DFT results

- α-cristobalite SiO$_{2}$(101) with a single-silanol density of 4.9 nm⁻², band of the symmetric C-H stretch of CH3 bonded to N (2 modes per cell) at the reacting site after the step O-HfCl3* + Me2NNH2 → O-HfCl2(NHNMe2)* + HCl (earlier: HfCl4 binds at O-H and loses Cl as HCl), slab model with a cell area of 1.6 nm²: PBEsol (remark: not checked against measurements; the product may have lower forms; rough, from few k-points) in-plane infrared intensity I$_{x}$ + I$_{y}$ per cell 64 km/mol